Simulation summary

- a-SiO2 with OH coverage of 4.1 nm⁻², Si atom (in a molecule with no bond to the surface; bonded to N and 3 C) of intact adsorbed SiMe3(NEt2), at a coverage of 0.69/nm²: HSE06 ΔSCF on r²SCAN+rVV10 geometries (remark: its lab check passed, but had no case like this; one small patch, and a learned potential made the glass; the surface is metastable, as it has a lower form; at best metastable, as a reacted form is lower) Si 2p3/2 XPS peak position on a binding-energy scale zeroed at the adsorbate-free surface's vacuum level and calibrated with one measured line 106.09 eV, Si 2p3/2 binding energy shift relative to the substrate peak -2.83 eV